Simulation summary

Formula; Symmetry; Functional; Result
Cs2MnPu2Se6; C2/m; r²SCAN+rVV10; "occupied Pu 5f band centre relative to the VBM -1.44 eV; n(Se 4p) per atom summed over filled states 4.6; occupied Se 4p band centre relative to the VBM -2.13 eV"
Cs2Li2US4 (cesium lithium uranium sulfide); C2/m; r²SCAN+rVV10; occupied S 3p band centre relative to the VBM -2.63 eV